First-principles data

crystal	theory	shortest bond from adsorbate Al to surface Ni [Å]	shortest bond from adsorbate Al to surface Al [Å]	shortest bond from adsorbate N to surface Al [Å]	Al-N bond length within the adsorbate [Å]	C-N bond length within the adsorbate [Å]	longest C-C bond length within the adsorbate [Å]
Al(C₅H₅)(N(CH3)2)2 adsorbed on the NiAl(110) slab with both Al and Ni in its terminating layer	rev-vdW-DF2	2.40	2.83	2.07	1.99	1.48	1.47